Simulation summary

| Compound | Space group | System | Method | Remark | Substitutional energy [eV] |
|---|---|---|---|---|---|
| TaW3S4Se4 | Pm, monoclinic | Bi dopant on a W site (site 3 of 3), 1-in-6 replacement | GAM | doubtful: it includes the strain energy of another functional's geometry | 4.56 |
| BaSrMnO4 | I4mm | Pb substituting for Sr, 1 in 4 | r2SCAN | - | 4.13 |
| intermetallic Y5Zn2Bi | I4/mcm, tetragonal | Zr dopant on an Y site (14-fold site), 1-in-20 replacement | LDA | doubtful: it includes the strain energy of another functional's geometry | 0.66 |
| intermetallic CaCoGa4 | P21/m, monoclinic | Ir dopant on a Co site, 1-in-4 replacement | GAM | doubtful: it includes the strain energy of another functional's geometry | -0.38 |
| MoAl4 | Cm | Sn substituting for Al (site 6 of 7), 1 in 24 | PBEsol | - | 0.51 |
| Ca2Ga2O5 (calcium gallium oxide) | Ima2, orthorhombic | Cd dopant on a Ca site, 1-in-8 replacement | HSE06 | - | 4.33 |
| Sn2TiO4 | P42/mbc | Rh substituting for Ti, 1 in 4 | r2SCAN | - | 7.17 |
| CuMoO4-III | P-1 | Sb substituting for Cu, 1 in 4 | r2SCAN+D3(BJ)-ATM | not the ground state; doubtful: it includes the strain energy of another functional's geometry | -1.10 |
| TaCr2 | Fd-3m | Mn substituting for Cr, 1 in 16 | HSE06 | - | 0.89 |
| intermetallic Mo3Co3Al2 | R32, rhombohedral | Sn dopant on an Al site, 1-in-8 replacement | r2SCAN+SOC | doubtful: it includes the strain energy of another functional's geometry | 1.21 |
| YB6 (yttrium boride) | Pm-3m, cubic | Ta dopant on an Y site, 1-in-4 replacement | PBEsol | - | 4.33 |
| Be3ZnTe4 (beryllium zinc telluride) | P-43m, cubic | S dopant on a Te site, 1-in-32 replacement | r2SCAN+SOC | doubtful: it includes the strain energy of another functional's geometry | -0.84 |